Task: estimate the DFT-PBEsol result for vacancy-mediated Sn diffusion on the Rh sublattice in fcc Rh (path: the lowest for long-range travel) (remark: this method missed its lab check).
Answer: lowest eigenvalue of the saddle-point elastic dipole tensor relative to the orientation-averaged ground state (positive for lattice expansion) -1.5 eV, intermediate principal component of the activation elastic dipole, saddle point minus orientation-averaged ground state (positive if it expands the crystal) 2.6 eV and highest principal value of the activation elastic dipole tensor (saddle point minus orientation-averaged ground state, positive for expansion) 14.6 eV

Q: What does DFT-PBEsol give for Fᵢ migration in cassiterite (SnO₂) (path: the lowest for long-range travel along one line, charge -1) (remark: not checked against measurements)?
A: The lowest eigenvalue of the saddle-point elastic dipole tensor relative to the orientation-averaged ground state (positive for lattice expansion) is -2.3 eV, the intermediate principal component of the activation elastic dipole, saddle point minus orientation-averaged ground state (positive if it expands the crystal) is 1.0 eV and the highest principal value of the activation elastic dipole tensor (saddle point minus orientation-averaged ground state, positive for expansion) is 3.8 eV.

Q: What does DFT-r2SCAN give for Zn migration by the vacancy mechanism in Mo (space group Im-3m) (path: the lowest for long-range travel, on Mo's site, paired with a vacancy of Mo) (remark: the same calculation in PBEsol missed its lab check)?
A: The lowest eigenvalue of the saddle-point elastic dipole tensor relative to the orientation-averaged ground state (positive for lattice expansion) is -3.3 eV, the intermediate principal component of the activation elastic dipole, saddle point minus orientation-averaged ground state (positive if it expands the crystal) is 2.4 eV and the highest principal value of the activation elastic dipole tensor (saddle point minus orientation-averaged ground state, positive for expansion) is 3.2 eV.

Task: estimate the DFT-PBEsol result for vacancy-mediated F diffusion on the N sublattice in WC-type TaN (path: the lowest for long-range travel within one plane) (remark: a rival form or path lies close; a doubtful electronic state; not checked against measurements).
Answer: lowest eigenvalue of the saddle-point elastic dipole tensor relative to the orientation-averaged ground state (positive for lattice expansion) -1.0 eV, intermediate principal component of the activation elastic dipole, saddle point minus orientation-averaged ground state (positive if it expands the crystal) 7.8 eV and highest principal value of the activation elastic dipole tensor (saddle point minus orientation-averaged ground state, positive for expansion) 10.1 eV

Task: estimate the DFT-HSE06 result for Geᵢ migration in cubic In₂O₃ (path: the lowest for long-range travel, charge +4) (remark: depends on the cell's size; a rival form or path lies close; not checked against measurements).
Answer: lowest eigenvalue of the saddle-point elastic dipole tensor relative to the orientation-averaged ground state (positive for lattice expansion) -20.5 eV, intermediate principal component of the activation elastic dipole, saddle point minus orientation-averaged ground state (positive if it expands the crystal) 0.8 eV and highest principal value of the activation elastic dipole tensor (saddle point minus orientation-averaged ground state, positive for expansion) 7.5 eV

Task: estimate the DFT-PBEsol result for F migration by the interstitial mechanism in Ta (space group Im-3m) (path: the lowest for long-range travel) (remark: this method missed its lab check).
Answer: lowest eigenvalue of the saddle-point elastic dipole tensor relative to the orientation-averaged ground state (positive for lattice expansion) 0.6 eV, intermediate principal component of the activation elastic dipole, saddle point minus orientation-averaged ground state (positive if it expands the crystal) 2.6 eV and highest principal value of the activation elastic dipole tensor (saddle point minus orientation-averaged ground state, positive for expansion) 2.6 eV

Q: What does RPBE give for N migration by the interstitial mechanism in C54 TiSi2 (space group Fddd) (path: the lowest for long-range travel along one line) (remark: a rival form or path lies close; not checked against measurements)?
A: The lowest eigenvalue of the saddle-point elastic dipole tensor relative to the orientation-averaged ground state (positive for lattice expansion) is -6.2 eV, the intermediate principal component of the activation elastic dipole, saddle point minus orientation-averaged ground state (positive if it expands the crystal) is -0.2 eV and the highest principal value of the activation elastic dipole tensor (saddle point minus orientation-averaged ground state, positive for expansion) is 4.9 eV.

Q: What does DFT-r2SCAN give for As migration by the interstitial mechanism in θ-Al2O3 (space group C2/m) (path: the lowest for long-range travel along one line, charge -1) (remark: a rival form or path lies close; not checked against measurements)?
A: The lowest eigenvalue of the saddle-point elastic dipole tensor relative to the orientation-averaged ground state (positive for lattice expansion) is -16.3 eV, the intermediate principal component of the activation elastic dipole, saddle point minus orientation-averaged ground state (positive if it expands the crystal) is -7.6 eV and the highest principal value of the activation elastic dipole tensor (saddle point minus orientation-averaged ground state, positive for expansion) is 8.2 eV.

Task: estimate the DFT-HSE06 result for C migration by the interstitial mechanism in rhombohedral LaAlO3 (space group R-3c) (path: the lowest for long-range travel within one plane, charge +4) (remark: rough, as the host's stress is far from linear; a rival form or path lies close; depends on the cell's size; not checked against measurements).
Answer: lowest eigenvalue of the saddle-point elastic dipole tensor relative to the orientation-averaged ground state (positive for lattice expansion) -12.6 eV, intermediate principal component of the activation elastic dipole, saddle point minus orientation-averaged ground state (positive if it expands the crystal) 2.5 eV and highest principal value of the activation elastic dipole tensor (saddle point minus orientation-averaged ground state, positive for expansion) 24.6 eV

Q: What does DFT-r2SCAN give for interstitial vanadium diffusion in zincblende Si₀.₅Ge₀.₅ (an ordered alloy, path: the lowest for long-range travel, charge +2) (remark: not checked against measurements)?
A: The lowest eigenvalue of the saddle-point elastic dipole tensor relative to the orientation-averaged ground state (positive for lattice expansion) is 2.3 eV, the intermediate principal component of the activation elastic dipole, saddle point minus orientation-averaged ground state (positive if it expands the crystal) is 5.5 eV and the highest principal value of the activation elastic dipole tensor (saddle point minus orientation-averaged ground state, positive for expansion) is 6.0 eV.

Q: What does DFT-PBEsol give for Cᵢ migration in MgO (space group Fm3̄m) (path: the lowest for long-range travel, charge +4) (remark: not checked against measurements)?
A: The lowest eigenvalue of the saddle-point elastic dipole tensor relative to the orientation-averaged ground state (positive for lattice expansion) is -8.3 eV, the intermediate principal component of the activation elastic dipole, saddle point minus orientation-averaged ground state (positive if it expands the crystal) is 5.0 eV and the highest principal value of the activation elastic dipole tensor (saddle point minus orientation-averaged ground state, positive for expansion) is 18.0 eV.

Task: estimate the DFT-r2SCAN result for vacancy-mediated Nb diffusion on the Cu sublattice in Cu (space group Fm3̄m) (path: the lowest for long-range travel) (remark: a rival form or path lies close; the same calculation in PBEsol missed its lab check).
Answer: lowest eigenvalue of the saddle-point elastic dipole tensor relative to the orientation-averaged ground state (positive for lattice expansion) -1.4 eV, intermediate principal component of the activation elastic dipole, saddle point minus orientation-averaged ground state (positive if it expands the crystal) 1.7 eV and highest principal value of the activation elastic dipole tensor (saddle point minus orientation-averaged ground state, positive for expansion) 6.7 eV